Calculations on TaMo3 (#12) with DFT (PBEsol) (remark: doubtful: it relaxed to a cell whose proportions differ from the given one's by over 8%) yield a volume of 16 Å³ per atom.
Calculations on Nb2S (P4/nmm) with rVV10 yield a volume of 18 Å³ per atom.